Computed values

RhBiTe (P2_13) was studied in DFT-r2SCAN, where its Pugh's ratio B/G equals 1.73, its speed of sound (longitudinal) equals 4.21 km s⁻¹, its sound velocity vT (shear mode) equals 2.40 km s⁻¹, its average acoustic velocity equals 2.67 km s⁻¹, its T_Debye equals 277 K and its lower limit of lattice thermal conductivity equals 0.61 W m⁻¹ K⁻¹.
Fe2MgBa2B2P4O18 (P1) was studied in r2SCAN+U, where its n(P 3p) per atom summed over filled states equals 1.1, its VBM-referenced center of mass of the occupied P 3p partial DOS equals -7.17 eV, its n(O 2p) per atom summed over filled states equals 5.1 and its VBM-referenced center of mass of the occupied O 2p partial DOS equals -4.79 eV.